- amorphous In-Ga-Zn oxide (In:Ga:Zn = 2:1:2), O atom (neighbours Ga at 1.93 Å (which has 4 O), In at 2.20 Å (4 O), In at 2.31 Å (6 O), In at 2.35 Å (6 O); 2.48 Å from the defect) at an O vacancy with one H 3.6 Å away (charge 0; as H on metal; the missing O was bonded to 1 In, 1 Ga and 1 Zn; the metals nearest to the vacant site are In at 1.9 Å, In at 2.0 Å, In at 2.1 Å, In at 3.3 Å and In at 3.8 Å): LAK on r²SCAN geometries (remark: not checked against measurements; a learned potential made the glass; this form is never the stable one in HSE06) contact hyperfine parameter for O-17 -59.0 MHz, smallest-magnitude principal value of the ¹⁷O hyperfine tensor -48.7 MHz, ¹⁷O hyperfine tensor eigenvalue of second-largest magnitude -49.3 MHz, ¹⁷O hyperfine principal value (largest in magnitude) -78.9 MHz
- In-Ga-Zn oxide (amorphous, 1:2:1 metal atomic ratio), O atom (neighbours Ga at 1.85 Å (which has 3 O), Ga at 1.91 Å (4 O), Ga at 2.04 Å (5 O); 2.05 Å from the defect) at an O vacancy with one H 2.0 Å away (charge 0; as H on metal; the missing O was bonded to 2 Ga and 1 Zn; the metals nearest to the vacant site are Ga at 1.6 Å, Zn at 2.1 Å, Ga at 2.3 Å, Ga at 3.1 Å and Zn at 3.1 Å): r²SCAN (remark: not checked against measurements; a learned potential made the glass; this form is never the stable one in HSE06) contact hyperfine parameter for O-17 -35.2 MHz, smallest-magnitude principal value of the ¹⁷O hyperfine tensor -26.3 MHz, ¹⁷O hyperfine tensor eigenvalue of second-largest magnitude -26.8 MHz, ¹⁷O hyperfine principal value (largest in magnitude) -52.5 MHz
- amorphous In-Ga-Zn oxide (In:Ga:Zn = 2:1:3), O atom (neighbours Ga at 1.89 Å (which has 5 O), Zn at 2.01 Å (4 O), In at 2.20 Å (5 O), In at 2.21 Å (5 O); 2.87 Å from the defect) at an O vacancy with one H 2.9 Å away (charge 0; as H on metal; the missing O was bonded to 3 In; the metals nearest to the vacant site are In at 2.1 Å, In at 2.5 Å, In at 2.6 Å, Ga at 2.7 Å and Ga at 3.1 Å): HSE06 on r²SCAN geometries (remark: not checked against measurements; a learned potential made the glass; the structure isn't a minimum in HSE06; it may ionize in a larger cell; this form is never the stable one in HSE06) contact hyperfine parameter for O-17 -65.0 MHz, smallest-magnitude principal value of the ¹⁷O hyperfine tensor -53.7 MHz, ¹⁷O hyperfine tensor eigenvalue of second-largest magnitude -53.8 MHz, ¹⁷O hyperfine principal value (largest in magnitude) -87.4 MHz
- In-Ga-Zn oxide (amorphous, 2:1:1 metal atomic ratio), O atom (neighbours Zn at 1.93 Å (which has 3 O), In at 2.07 Å (4 O), In at 2.14 Å (6 O); 2.59 Å from the defect) at an O vacancy with one H 2.0 Å away (charge 0; as H on metal; the missing O was bonded to 1 In, 1 Ga and 1 Zn; the metals nearest to the vacant site are Ga at 1.7 Å, In at 2.3 Å, Zn at 2.6 Å, Zn at 2.9 Å and Ga at 3.4 Å): r²SCAN (remark: not checked against measurements; a learned potential made the glass; this form is never the stable one in HSE06) contact hyperfine parameter for O-17 -19.0 MHz, smallest-magnitude principal value of the ¹⁷O hyperfine tensor -7.2 MHz, ¹⁷O hyperfine tensor eigenvalue of second-largest magnitude -7.9 MHz, ¹⁷O hyperfine principal value (largest in magnitude) -42.0 MHz
- a-InGaO (In:Ga = 1:2), O atom (neighbours Ga at 1.84 Å (which has 4 O), Ga at 1.91 Å (5 O), Ga at 1.93 Å (3 O); 2.57 Å from the defect) at an O vacancy with one H 2.4 Å away (charge 0; as H on metal; the missing O was bonded to 2 In and 1 Ga; the metals nearest to the vacant site are Ga at 1.7 Å, In at 2.0 Å, In at 2.6 Å, In at 3.1 Å and Ga at 3.5 Å): HSE06 on r²SCAN geometries (remark: not checked against measurements; a learned potential made the glass; this form is never the stable one in HSE06) contact hyperfine parameter for O-17 -59.7 MHz, smallest-magnitude principal value of the ¹⁷O hyperfine tensor -49.9 MHz, ¹⁷O hyperfine tensor eigenvalue of second-largest magnitude -50.1 MHz, ¹⁷O hyperfine principal value (largest in magnitude) -79.1 MHz
- a-GaZnO (Ga:Zn = 5:1), O atom (neighbours Ga at 1.86 Å (which has 5 O), Ga at 1.87 Å (3 O), Ga at 1.87 Å (4 O); 2.99 Å from the defect) at an O vacancy with one H 2.3 Å away (charge 0; as H on metal; the missing O was bonded to 3 Ga; the metals nearest to the vacant site are Ga at 1.8 Å, Ga at 2.0 Å, Ga at 2.2 Å, Ga at 3.1 Å and Zn at 3.4 Å): LAK on r²SCAN geometries (remark: not checked against measurements; a learned potential made the glass; this form is never the stable one in HSE06) contact hyperfine parameter for O-17 -52.2 MHz, smallest-magnitude principal value of the ¹⁷O hyperfine tensor -44.5 MHz, ¹⁷O hyperfine tensor eigenvalue of second-largest magnitude -44.9 MHz, ¹⁷O hyperfine principal value (largest in magnitude) -67.2 MHz
- amorphous Ga2O3, O atom (neighbours Ga at 1.90 Å (which has 3 O), Ga at 1.99 Å (6 O), Ga at 2.01 Å (4 O), Ga at 2.24 Å (5 O); 2.77 Å from the defect) at an O vacancy holding one H (charge 0; as H on metal; the missing O was bonded to 3 Ga; nearest metals Ga at 2.0 Å, Ga at 2.1 Å, Ga at 2.1 Å, Ga at 3.0 Å and Ga at 3.2 Å): LAK on r²SCAN geometries (remark: not checked against measurements; a learned potential made the glass; this form is never the stable one in HSE06) contact hyperfine parameter for O-17 -60.2 MHz, smallest-magnitude principal value of the ¹⁷O hyperfine tensor -48.2 MHz, ¹⁷O hyperfine tensor eigenvalue of second-largest magnitude -48.6 MHz, ¹⁷O hyperfine principal value (largest in magnitude) -83.7 MHz
- amorphous InGaZnO4 (cooled at 270 K/ps), O atom (neighbours Ga at 1.87 Å (which has 4 O), In at 2.15 Å (4 O), In at 2.21 Å (6 O), In at 2.54 Å (6 O); 3.45 Å from the defect) at an O vacancy holding one H (charge 0; as H on metal; the missing O was bonded to 1 In, 1 Ga and 2 Zn; nearest metals Ga at 1.8 Å, Zn at 1.9 Å, Zn at 2.2 Å, In at 2.4 Å and Zn at 3.4 Å): LAK on r²SCAN geometries (remark: not checked against measurements; a learned potential made the glass; it may ionize in a larger cell; this form is never the stable one in HSE06) contact hyperfine parameter for O-17 -62.3 MHz, smallest-magnitude principal value of the ¹⁷O hyperfine tensor -54.0 MHz, ¹⁷O hyperfine tensor eigenvalue of second-largest magnitude -54.3 MHz, ¹⁷O hyperfine principal value (largest in magnitude) -78.5 MHz
- a-InGaO (In:Ga = 1:1), O atom (neighbours Ga at 1.87 Å (which has 4 O), Ga at 1.97 Å (4 O), In at 2.29 Å (5 O), In at 2.54 Å (6 O); 3.96 Å from the defect) at an O vacancy holding one H (charge 0; as H on metal; the missing O was bonded to 3 In and 1 Ga; nearest metals Ga at 1.7 Å, In at 2.2 Å, In at 2.7 Å, In at 2.8 Å and Ga at 3.5 Å): LAK on r²SCAN geometries (remark: not checked against measurements; a learned potential made the glass; this form is never the stable one in HSE06) contact hyperfine parameter for O-17 -78.0 MHz, smallest-magnitude principal value of the ¹⁷O hyperfine tensor -65.0 MHz, ¹⁷O hyperfine tensor eigenvalue of second-largest magnitude -65.0 MHz, ¹⁷O hyperfine principal value (largest in magnitude) -103 MHz
- a-InZnO (In:Zn = 1:1), O atom (neighbours Zn at 2.04 Å (which has 4 O), In at 2.07 Å (4 O), In at 2.19 Å (5 O); 2.4 Å from the defect) at an O vacancy holding one H (charge 0; as H on metal; the missing O was bonded to 3 In; nearest metals In at 2.0 Å, In at 2.3 Å, Zn at 2.8 Å, In at 2.8 Å and Zn at 3.2 Å): r²SCAN (remark: not checked against measurements; a learned potential made the glass; it may ionize in a larger cell; this form is never the stable one in HSE06) contact hyperfine parameter for O-17 -69.0 MHz, smallest-magnitude principal value of the ¹⁷O hyperfine tensor -49.0 MHz, ¹⁷O hyperfine tensor eigenvalue of second-largest magnitude -50.0 MHz, ¹⁷O hyperfine principal value (largest in magnitude) -108 MHz
- In-Ga-Zn oxide (amorphous, 1:3:6 metal atomic ratio), O atom (neighbours Ga at 1.86 Å (which has 3 O), Zn at 1.93 Å (5 O), Zn at 1.99 Å (4 O); 3.92 Å from the defect) at an O vacancy holding one H (charge 0; as H on metal; the missing O was bonded to 2 Ga and 2 Zn; nearest metals Ga at 1.8 Å, Ga at 2.1 Å, Zn at 2.5 Å, Zn at 2.9 Å and Zn at 2.9 Å): r²SCAN (remark: not checked against measurements; a learned potential made the glass; this form is never the stable one in HSE06) contact hyperfine parameter for O-17 -65.4 MHz, smallest-magnitude principal value of the ¹⁷O hyperfine tensor -50.6 MHz, ¹⁷O hyperfine tensor eigenvalue of second-largest magnitude -50.9 MHz, ¹⁷O hyperfine principal value (largest in magnitude) -94.7 MHz
- a-InZnO (In:Zn = 1:2), O atom (neighbours Zn at 1.95 Å (which has 5 O), Zn at 1.97 Å (4 O), Zn at 2.00 Å (5 O), In at 2.14 Å (6 O); 3.02 Å from the defect) at an O vacancy with one H 2.7 Å away (charge 0; as H on metal; the missing O was bonded to 1 In and 3 Zn; the metals nearest to the vacant site are Zn at 1.8 Å, Zn at 1.9 Å, Zn at 1.9 Å, In at 2.6 Å and In at 2.9 Å): r²SCAN (remark: not checked against measurements; a learned potential made the glass; it may ionize in a larger cell; this form is never the stable one in HSE06) contact hyperfine parameter for O-17 -32.0 MHz, smallest-magnitude principal value of the ¹⁷O hyperfine tensor -25.3 MHz, ¹⁷O hyperfine tensor eigenvalue of second-largest magnitude -25.4 MHz, ¹⁷O hyperfine principal value (largest in magnitude) -45.4 MHz
- In-Ga-Zn oxide (amorphous, 1:4:1 metal atomic ratio), O atom (neighbours Ga at 1.86 Å (which has 4 O), Zn at 1.90 Å (4 O), Ga at 1.98 Å (4 O); 2.57 Å from the defect) at an O vacancy (charge +1; the missing O was bonded to 2 Ga and 1 Zn; nearest metals Ga at 1.7 Å, Ga at 2.5 Å, Zn at 2.6 Å, Ga at 2.9 Å and Ga at 3.5 Å): HSE06 on r²SCAN geometries (remark: not checked against measurements; a learned potential made the glass; it may ionize in a larger cell; this form is never the stable one in HSE06) contact hyperfine parameter for O-17 -125 MHz, smallest-magnitude principal value of the ¹⁷O hyperfine tensor -117 MHz, ¹⁷O hyperfine tensor eigenvalue of second-largest magnitude -118 MHz, ¹⁷O hyperfine principal value (largest in magnitude) -139 MHz
- amorphous In-Ga-Zn oxide (In:Ga:Zn = 10:1:1), O atom (neighbours In at 2.10 Å (which has 4 O), In at 2.11 Å (6 O), In at 2.12 Å (5 O), Zn at 2.49 Å (5 O); 3.54 Å from the defect) at an O vacancy holding one H (charge 0; as H on metal; the missing O was bonded to 2 In and 1 Ga; nearest metals In at 2.1 Å, Ga at 2.2 Å, In at 2.4 Å, Zn at 3.8 Å and In at 3.9 Å): HSE06 on r²SCAN geometries (remark: not checked against measurements; a learned potential made the glass; it may ionize in a larger cell; this form is never the stable one in HSE06) contact hyperfine parameter for O-17 -48.6 MHz, smallest-magnitude principal value of the ¹⁷O hyperfine tensor -36.0 MHz, ¹⁷O hyperfine tensor eigenvalue of second-largest magnitude -36.4 MHz, ¹⁷O hyperfine principal value (largest in magnitude) -73.3 MHz
- a-GaZnO (Ga:Zn = 1:1), O atom (neighbours Ga at 1.86 Å (which has 4 O), Ga at 1.86 Å (3 O), Zn at 2.01 Å (4 O); 2.89 Å from the defect) at an O vacancy holding one H (charge 0; as H on metal; the missing O was bonded to 2 Ga and 1 Zn; nearest metals Ga at 1.8 Å, Ga at 1.8 Å, Ga at 3.5 Å, Zn at 3.6 Å and Zn at 3.6 Å): r²SCAN (remark: not checked against measurements; a learned potential made the glass; this form is never the stable one in HSE06) contact hyperfine parameter for O-17 -86.0 MHz, smallest-magnitude principal value of the ¹⁷O hyperfine tensor -72.0 MHz, ¹⁷O hyperfine tensor eigenvalue of second-largest magnitude -73.0 MHz, ¹⁷O hyperfine principal value (largest in magnitude) -113 MHz
- amorphous In-Ga-Zn oxide (In:Ga:Zn = 1:1:4), O atom (neighbours Zn at 1.90 Å (which has 4 O), Zn at 1.95 Å (4 O), Zn at 1.97 Å (4 O), Zn at 2.10 Å (4 O); 3.32 Å from the defect) at an O vacancy with one H 2.2 Å away (charge 0; as H on metal; the missing O was bonded to 4 Zn; the metals nearest to the vacant site are Zn at 1.5 Å, Zn at 2.3 Å, Zn at 2.9 Å, Zn at 3.1 Å and Zn at 3.2 Å): r²SCAN (remark: not checked against measurements; a learned potential made the glass; it may ionize in a larger cell; this form is never the stable one in HSE06) contact hyperfine parameter for O-17 -46.1 MHz, smallest-magnitude principal value of the ¹⁷O hyperfine tensor -39.7 MHz, ¹⁷O hyperfine tensor eigenvalue of second-largest magnitude -40.0 MHz, ¹⁷O hyperfine principal value (largest in magnitude) -58.7 MHz